Crystal & System & Functional & Remark & Result \\
\hline
slab model of the orthorhombic Pbcn ZrO2 (111) surface (free-standing, 8 cation layers) & indices in the a, b, c = 5.0, 5.6, 5.2 Å setting, adsorbate-free & one-shot HSE06 on r²SCAN+rVV10 orbitals and geometries & not checked against measurements; the Pbcn crystal isn't quite a minimum; it may have no barrier to the lower form; only metastable; the k-mesh can miss a band edge & two-surface average ionization energy (IE) 7.79 eV; electron affinity referenced to the mean vacuum level of the two surfaces 2.12 eV; calculated VBM–CBM gap (counting any surface states) 5.7 eV \\
a free-standing (101) film of 8 cation layers cut from polar orthorhombic (Pca21) HfO2 & polar axis c, with 1 HCl taken up on each face per 36 Å² cell & one-shot HSE06 on r²SCAN+rVV10 orbitals and geometries & this method missed its lab check; it may have no barrier to the lower form; sensitive to the arrangement of H; only metastable; the k-mesh can miss a band edge & ionisation energy I from bulk Ev at the surface with positive bound charge 7.79 eV; ionisation energy I from bulk Ev at the surface with negative bound charge 10.10 eV \\
a free-standing (100) film of 6 cation layers cut from antipolar orthorhombic (Pbca) Hf0.5Zr0.5O2 & indexed on a 10.0 × 5.2 × 5.1 Å cell, Hf and Zr in alternate planes, with 3 H2O taken up on each face per 27 Å² cell & HSE06 on r²SCAN+rVV10 geometries & this method missed its lab check; some molecules are loosely bound and turn easily; sensitive to the arrangement of H; the k-mesh can miss a band edge & bulk-referenced IP of the surface with the higher vacuum energy 8.69 eV; ionisation energy from the bulk band edge (face with the lower vacuum level) 7.30 eV \\